Computed values

Compound & Space group & System & Theory & Remark & Result \\
\hline
Si & Fd-3m & under a constant hydrostatic pressure of 8 GPa, in tension along [111], other stresses relaxed, stress and strain counted from the hydrostatic state & r2SCAN & - & stiffness of the softest long-wavelength acoustic mode at a tensile strain of 17.5% 24.0 GPa \\
cubic NiAl & #221 & stretched along [100], otherwise unconstrained & r2SCAN & - & stiffness of the softest long-wavelength acoustic mode at a tensile strain of 35% 10.1 GPa; stiffness of the softest long-wavelength acoustic mode at a tensile strain of 37.5% 1.3 GPa \\
hexagonal C & #194 & graphite-type structure, (0001)[2$\bar{1}$$\bar{1}$0] shear, all other stress components relaxed & r2SCAN+rVV10 & - & effective elastic constant of the slowest sound wave at shear strain γ = 10.1% -2.8 GPa \\
cubic RuAl & #221 & (110)[001] shear at a constant hydrostatic pressure of 8 GPa, other stress components relaxed, stress and strain relative to the hydrostatic state & r2SCAN & run without spin, though a magnetic state lies lower at the highest stress; past the first instability in r2SCAN & effective elastic constant of the slowest sound wave at shear strain γ = 21% 18.9 GPa \\
hexagonal Ru & #194 & uniaxial tension along [0001] superimposed on a constant hydrostatic pressure of 8 GPa, other stress components relaxed, stress and strain relative to the hydrostatic state & r2SCAN & - & stiffness of the softest long-wavelength acoustic mode at a tensile strain of 5% 155.8 GPa; stiffness of the softest long-wavelength acoustic mode at a tensile strain of 7.5% 130.2 GPa \\
cubic SiC & #216 & stretched along [100], otherwise unconstrained & r2SCAN & - & stiffness of the softest long-wavelength acoustic mode at a tensile strain of 30% 22.4 GPa \\
TaN & P-6m2 & WC-type structure, in tension along [2-1-10], other stresses relaxed & r2SCAN & - & stiffness of the softest long-wavelength acoustic mode at a tensile strain of 20% 51.1 GPa \\
cubic InP & #216 & fully relaxed (111)[1$\bar{1}$0] shear deformation & r2SCAN & - & effective elastic constant of the slowest sound wave at shear strain γ = 28% 5.2 GPa \\
HfO2 & P21/c & baddeleyite structure, axes a < b < c, β = 100°, in shear on (011) along [-100], other stresses relaxed & r2SCAN & - & effective elastic constant of the slowest sound wave at shear strain γ = 15.8% 4.4 GPa \\
cubic Ir & #225 & stretched along [100], otherwise unconstrained & r2SCAN & - & stiffness of the softest long-wavelength acoustic mode at a tensile strain of 10% 131.4 GPa \\
Mo & Im-3m & under a constant hydrostatic pressure of 8 GPa, in tension along [100], other stresses relaxed, stress and strain counted from the hydrostatic state & r2SCAN & - & stiffness of the softest long-wavelength acoustic mode at a tensile strain of 12.5% 8.8 GPa \\
tetragonal WSi$_2$ & #139 & C11b phase, strained along the (001) normal, no lateral cell relaxation & r2SCAN & - & stiffness of the softest long-wavelength acoustic mode at a tensile strain of 6% 146.4 GPa; stiffness of the softest long-wavelength acoustic mode at a tensile strain of 9% 110.4 GPa \\
Nb & Im-3m & in tension along [110], other stresses relaxed & r2SCAN & the structure may change to another form before the highest stress; past the first instability in r2SCAN & stiffness of the softest long-wavelength acoustic mode at a tensile strain of 15% -3.8 GPa; stiffness of the softest long-wavelength acoustic mode at a tensile strain of 17.5% -6.4 GPa; stiffness of the softest long-wavelength acoustic mode at a tensile strain of 30% -2.9 GPa \\
cubic Ge & #227 & uniaxial tension along [111] superimposed on a constant hydrostatic pressure of 8 GPa, other stress components relaxed, stress and strain relative to the hydrostatic state & r2SCAN & - & stiffness of the softest long-wavelength acoustic mode at a tensile strain of 17.5% 14.1 GPa \\
hexagonal AlN & #186 & B4 structure, fully relaxed (pure) shear in the (11$\bar{2}$2)[$\bar{1}$$\bar{1}$23] system & r2SCAN & - & effective elastic constant of the slowest sound wave at shear strain γ = 21% 19.9 GPa \\
cubic Au & #225 & stretched along [110], otherwise unconstrained & r2SCAN & - & stiffness of the softest long-wavelength acoustic mode at a tensile strain of 3.8% 1.4 GPa \\
cubic TiN & #225 & uniaxial tension along [100] superimposed on a constant hydrostatic pressure of 4 GPa, other stress components relaxed, stress and strain relative to the hydrostatic state & r2SCAN & - & stiffness of the softest long-wavelength acoustic mode at a tensile strain of 7.5% 128.8 GPa \\
hexagonal GaN & #186 & wurtzite-type, uniaxial deformation normal to (0001) without Poisson relaxation & r2SCAN & - & stiffness of the softest long-wavelength acoustic mode at a tensile strain of 12% 62.0 GPa \\
Al & Fm-3m & in compression along [110], other stresses relaxed & r2SCAN & past the first instability in r2SCAN & effective elastic modulus of the slowest sound wave at a compressive strain of 14% -3.8 GPa; effective elastic modulus of the slowest sound wave at a compressive strain of 16% -18.7 GPa; effective elastic modulus of the slowest sound wave at a compressive strain of 25% -84.2 GPa \\
cubic GaAs & #216 & uniaxial tension along [111] superimposed on a constant hydrostatic pressure of 8 GPa, other stress components relaxed, stress and strain relative to the hydrostatic state & r2SCAN & - & stiffness of the softest long-wavelength acoustic mode at a tensile strain of 17.5% 14.6 GPa \\
cubic CoSi$_2$ & #225 & fluorite lattice, [111] tensile loading under constant 4 GPa hydrostatic confinement, all other strains free to relax, stress and strain as increments from the hydrostatic preload & r2SCAN & the structure may change to another form before the highest stress & stiffness of the softest long-wavelength acoustic mode at a tensile strain of 17.5% 27.5 GPa; stiffness of the softest long-wavelength acoustic mode at a tensile strain of 22.5% 28.1 GPa \\
cubic TaC & #225 & stretched along [100], otherwise unconstrained & r2SCAN & - & stiffness of the softest long-wavelength acoustic mode at a tensile strain of 5% 153.2 GPa \\
hexagonal MoS$_2$ & #194 & 2H structure, tensile strain applied along [2$\bar{1}$$\bar{1}$0], other strain components free to relax & r2SCAN+rVV10 & the structure may change to another form before the highest stress & stiffness of the softest long-wavelength acoustic mode at a tensile strain of 16.2% 6.4 GPa \\
orthorhombic NiSi & #62 & MnP-type cell with c > a > b, [010] shear loading on (101), otherwise stress-free & r2SCAN & - & effective elastic constant of the slowest sound wave at shear strain γ = 10.5% 21.8 GPa \\